DFT results

formula, system, functional, remark, thermodynamically stable charge state at EF = E_VBM of orthorhombic HfO2 [e], equilibrium defect charge state for EF at the orthorhombic HfO2 CBM [e]
interstitial H near the interface of orthorhombic HfO2(100) on amorphous SiO2, "1.8 Å into the amorphous SiO2 from interface 1, bonded to 1 O at charge +1, bonded to 1 Si at charge -1", HISS, one site in one model; shallow levels aren't counted, 1, -1